First-principles data

[DFT-r2SCAN] L12 MnNi3, manganese-site yttrium, 1 out of 8: a-axis lattice constant = 3.584 Å, average nearest-neighbor distance at the 12-coordinate dopant site = 2.631 Å, lattice volume change on a per-atom basis = 3.098 %
[DFT-r2SCAN] Ta5GaSi2 (Fmmm, orthorhombic), gallium-site tin, 1 out of 4: a-axis lattice constant = 9.341 Å, b lattice parameter = 9.342 Å, lattice constant c = 11.93 Å, average nearest-neighbor distance at the 10-coordinate dopant site = 2.851 Å, lattice volume change on a per-atom basis = 1.182 %
[DFT-r2SCAN] Hf2TaS3Te3, tellurium-site phosphorus (site 2 of 3) in a sheet, 1 out of 9: a-axis lattice constant = 3.697 Å, b lattice parameter = 19.21 Å, out-of-plane distance between the outermost atoms = 3.908 Å, average nearest-neighbor distance at the 3-coordinate dopant site = 2.470 Å, relative change in area per atom = -0.263 %
[DFT-r2SCAN] Zr3Ta2Ge3 (P63/mcm, hexagonal): a-axis lattice constant = 7.922 Å, lattice constant c = 5.439 Å